{"formula": "VSi3C4", "sg": "P3m1", "xc": "PET-OMAD-S (machine-learned potential)", "elastic constant C44 [GPa]": 86.17, "Poisson's ratio (Hill average)": 0.256, "longitudinal speed of sound in a polycrystal [km/s]": 10.21, "transverse speed of sound in a polycrystal [km/s]": 5.846, "elastic Debye temperature [K]": 880.8}
{"formula": "Sc₃AlN₄", "sg": "P4/mmm, #123", "xc": "DFT-PBE", "elastic constant C44 [GPa]": 175.1, "Poisson's ratio (Hill average)": 0.193, "longitudinal speed of sound in a polycrystal [km/s]": 9.948, "transverse speed of sound in a polycrystal [km/s]": 6.138, "elastic Debye temperature [K]": 909.2}
{"formula": "WMoAl₁₀", "sg": "P312, #149", "xc": "EAM (force field)", "elastic constant C44 [GPa]": 14.68}
{"formula": "CPb₃", "sg": "P4̄m2, #115", "xc": "PET-MAD-S 1.6 (machine-learned potential)", "elastic constant C44 [GPa]": 4.81, "Poisson's ratio (Hill average)": 0.450}